Simulation summary

BaHf₃N₄ [P6₃/mmc], P substitutional on N (PN) (3-fold site), on 1 of 24 sublattice sites by PET-OMat-S (machine-learned potential) -> substitution energy 2.22 eV
Au₃In₂Bi₂(110) [C2/m], 8.1 Å thick by DFT (PBEsol) -> density of states within about 0.2 eV of the Fermi level 0.495 states/eV per atom